Q: What does r2SCAN give for monoclinic Pd$_{3}$SrP$_{2}$ (space group C2/m, No. 12)?
A: The D$_{calc}$ is 7.44 g/cm3, the energy relative to the most stable decomposition products is 33 meV atom⁻¹, the crystal binding energy relative to isolated atoms is 4.30 eV atom⁻¹ and the Fermi-level density of states is 0.44 per eV per atom.

Task: estimate the r2SCAN result for cubic SnCaF$_{6}$ (space group Fm$\bar{3}$m, No. 225).
Answer: V/N 18.7 Å3/atom